DFT results

Compound; System; Functional; Remark; Result
H-covered Si(001)-2×1; "reaction Si3H8(g) + H* → Si2H5* + SiH4(g) (exchange with a surface group; the molecule's Si atom gives one of its own H atoms to the leaving group, and takes the surface's) at a surface Si atom, cell cross-section 2.36 nm² parallel to the surface"; ωB97M-V//r2SCAN+rVV10 with a CCSD(T) cluster correction; not checked against measurements; "adsorption energy of the reactant before it reacts (negative values mean binding) -0.59 eV; reaction energy from separated reactants to separated products -0.48 eV; energy of reaction from isolated reactants to adsorbed products, before any product desorbs -0.69 eV; energy cost of desorbing the gaseous product from the surface 0.22 eV"
hydroxylated α-cristobalite SiO2(101) (4.9 OH/nm², single silanols); "etch step (*O)2SiF2 + CH2F2(g) → (*O)SiF3 + *OCH2F (CH2F2 breaking the Si-O back bond; once the site has reacted with 1 HF), computational cell spanning 1.63 nm² in the surface plane"; HSE06-D3(BJ)//r2SCAN+rVV10 with a CCSD(T) cluster correction; not checked against measurements; "ΔE_ads prior to reaction (< 0 when bound) -0.31 eV; E(product) − E(separated reactants) -0.07 eV"